Simulation summary

At the r2SCAN+rVV10 level, the band of the antisymmetric C-H stretch of CH3 bonded to N (the lower in wavenumber of 2 such; 5 modes per cell) at the reacting site after the step B-O-H* + Hf(NMe2)4 → B-O-Hf(NMe2)3* + HNMe2 (earlier: BCl3 binds at O-H and loses Cl as HCl, then H2O replaces the grafted group's Cl with OH, releasing HCl (twice)) on α-cristobalite SiO2(101) surface with 4.9 single silanol groups per nm² (1.6 nm² cell) (remark: such values missed their lab check in r2SCAN+rVV10; the product may have lower forms) shows a harmonic wavenumber (intensity-weighted mean) of 2988 cm-1, an anharmonic wavenumber (Morse estimate) of 2859 cm-1 and a harmonic wavenumber with D in place of H of 2211 cm-1.
At the HSE06 on r2SCAN geometries level, an O atom (bonded to 4 Zn; 2.58 Å from the defect) at an O vacancy holding two H (charge +2; as one H on metal and a hydroxyl; the missing O was bonded to 4 Zn; nearest metals Zn at 1.9 Å, Zn at 2.0 Å, Zn at 2.2 Å, Zn at 2.4 Å and Zn at 2.7 Å) in amorphous InZnO_x (In/Zn = 1/5) (remark: such values missed their lab check; a learned potential made the glass) shows a quadrupole coupling C_Q of ¹⁷O of -3.00 MHz.
According to hybrid DFT (HSE06), an O vacancy with added NH near the interface of amorphous Al2O3 on amorphous SiO2 (0.6 Å into the amorphous Al2O3 from interface 1) (remark: one site in one model; the glass itself may hold the carrier; this method missed its lab check) has a transition level above valence band of amorphous Al2O3 (+2/+1) of 0.22 eV.
At the r2SCAN ΔSCF on HSE06 geometries level, an O atom (bonded to 2 Si at 1.58 to 1.61 Å with an angle of 147°; 3.0 Å from the defect's centre; 2.6 Å into the amorphous Si2N2O from the interface) at a Si dangling bond (backed by two N and one O) with added F (charge 0; 3.2 Å into the amorphous Si2N2O from the interface) in a stack of Si2N2O/Si(001) (remark: atoms' shifts narrowly missed their lab check; one small model of the interface) shows a core-level O 1s binding-energy shift (relative to the same atom without the defect) of -0.19 eV.
At the ωB97M-V//r2SCAN+rVV10 level, acetylacetone (enol) adsorbed on GaN(0001), with H on three in four of the top Ga atoms (coverage 0.95 per nm², reacted: C5H9O2 (with H from the surface, on Ga)) (remark: not checked against measurements; the slab has an unscreened polarization field; other products may be lower) shows a reactive adsorption energy from the gas (negative if exothermic) of -2.29 eV.
At the harmonic transition-state theory on RPBE//rev-vdW-DF2 level, the elementary step RuH2(PF3)4* → RuH(PF3)4* + H* on RuAl(100) (Al termination) with C2H5 pre-adsorbed at 4.3 per nm² (1.61 nm² cell) (remark: an adsorbed state may be short-lived; only a state on top of the layer, and a chemisorbed one may have been missed; the program warned about an electronic state; may be too fast, as any rise to the separated fragments isn't counted; the reactant is unbound in this method, so this means little) shows a log10 of the forward rate constant in s⁻¹ (200 °C) of -18.3, a log10 of the forward rate constant in s⁻¹ (300 °C) of -12.9 and a log10 of the forward rate constant in s⁻¹ (400 °C) of -9.1.
According to DFT (r2SCAN), the recoil ejection of Mo from the surface of clean Mo(100) surface after addition of 7.6 S/nm² (kick along the outward normal to the Mo atom, which has 9 Mo-Mo and 4 Mo-S bonds to the surface and lies 1.25 Å below the highest atom, 0.79 nm² cell at 0 K) has a mean length of its Mo-Mo bonds to the surface (before the kick) of 2.98 Å, a mean length of its Mo-S bonds to the surface (before the kick) of 2.54 Å, a Bader charge of the kicked Mo (before the kick) of 0.62 e, a mean Bader charge of the Mo bonded to it (before the kick) of 0.26 e and a mean Bader charge of the S bonded to it (before the kick) of -0.80 e.
According to r2SCAN+rVV10, a Cl atom (in Cl5Si2; bonded to Si; one of 5 alike) of the adsorbed product of the step O-H* + Si2Cl6 → O-Si(SiCl3)Cl2* + HCl (SiCl3 = trichlorosilyl) on Ge(100)-2×1 surface saturated with H–Ge–Ge–OH dimers, all oriented the same way within a row (coverage 0.78 per nm²) (remark: the product may have lower forms) has a bond length Cl-Si of 2.03 Å and a height above the adsorbate-free surface's top heavy atom of 4.2 Å.
According to DFT-PBEsol, ilmenite-type RbNbO3 (stress-free) (remark: not checked against measurements; the perovskite cell is probably only metastable; the ilmenite-type cell's phonons weren't tested) has an energy relative to the perovskite phase of -102.5 meV per formula unit.
At the RPBE ΔSCF on r2SCAN+rVV10 geometries level, a C atom (bonded to 3 H and C; one of 3 alike) of intact adsorbed dicobalt hexacarbonyl tert-butylacetylene on distorted cubic TaN(100) without adsorbates (coverage 0.65 per nm²) (remark: not checked against measurements; the thin slab distorts; the surface is metastable, as it has a lower form; a lower magnetic state wasn't used; partly dissociated, with a bond stretched by over 18%; the slab is probably too thin, so it may be 0.4 eV off; the hole is probably overscreened in this small cell; a charge-transfer final state, so the main line may lie higher) shows a core-level C 1s binding-energy shift (relative to C bonded to 3 H and C in gaseous CCTBA, after adding the adsorbate-free surface's work function) of -2.52 eV.
At the hybrid DFT (HSE06) level, N3≡Ga• + SH near the polar-face Si3N4/GaN interface (0.6 Å into the GaN from interface 1, the Ga face, (0001), of GaN against Si3N4) (remark: one site in one model; this method missed its lab check) shows an isotropic N-14 hyperfine coupling of the atom with the most spin (charge state +1) of 49.8 MHz.
According to PBEsol on HSE06 geometries, the Cl–N complex (Cl_{C}–N_{i}) in 4H-silicon carbide (4H polytype, charge -1, spin 1/2, on the hexagonal site of C, about Cs symmetry, nucleus: Si with 4 C at 1.84 to 1.90 Å and 1 Si at 2.51 Å, 2.51 Å from the atom with the most spin, mean of 2 alike) (remark: rough, as it's sensitive to the k-mesh; the isotropic part lacks core polarization) has an isotropic ²⁹Si hyperfine coupling a of -30.9 MHz and an axial ²⁹Si hyperfine coupling b (A∥ = a + 2b) of -1.37 MHz.